Simulation summary

compound	symmetry	functional	result
rhombohedral K6AmO6	R-3, No. 148	DFT-r2SCAN	quadrupole coupling size (O) 3.60 MHz; highest NQR line (O) 1.06 MHz
orthorhombic LaMn6Al6	Imm2, No. 44	DFT-r2SCAN	volume 16.3 Å³ per atom
monoclinic CaZnBi	C2/m, No. 12	r2SCAN+rVV10	states at the Fermi level per eV per atom of its element (Ca 3d) 0.021; states at the Fermi level per eV per atom of its element (Zn 3d) 0.001; states at the Fermi level per eV per atom of its element (Bi 6s) 0.004; states at the Fermi level per eV per atom of its element (Bi 6p) 0.020
tetragonal LaFeGeN	P4/nmm, No. 129	DFT-r2SCAN	field gradient Vzz (Ge) 3.36 ×10²¹ V/m²; field gradient's asymmetry (Ge) 0.00; quadrupole coupling size (Ge) 15.9 MHz; highest NQR line (Ge) 2.65 MHz; field gradient Vzz (N) 2.66 ×10²¹ V/m²; field gradient's asymmetry (N) 0.00